Compound; Symmetry; Method; Modulus of elasticity in shear [GPa]; Modulus of elasticity [GPa]; Poisson's ratio (μ); D_calc [g/cm3]; Inverse volume compressibility [GPa]; Universal anisotropy index (5G_V/G_R + K_V/K_R − 6)
SrPdZnSb2; P4/nmm; r²SCAN; 19.9; 54.2; 0.36; 6.89; 65.3; 0.50
Nb4MoRh5; Pmmm; r²SCAN; 89.1; 238; 0.34; 10.6; 244; 1.7
FeNi4Pt4; I4/mmm; r²SCAN; 87.3; 232; 0.33; 15.1; 229; 0.46
YAsSe; Pnma; r²SCAN; 52.1; 128; 0.23; 5.98; 78.6; 0.37
V4CuAlC2; P-6m2; r²SCAN; 101; 258; 0.27; 5.71; 189; 0.02
SrZn2Al2; P4/mmm; r²SCAN; 51.3; 121; 0.18; 4.44; 62.4; 0.27
BiInSeS2; P21/m; r2SCAN+rVV10; 20.1; 50.8; 0.27; 5.93; 34.2; 1.2
MgCu7; Fm-3m; r²SCAN; 46.6; 125; 0.34; 8.03; 135; 2.7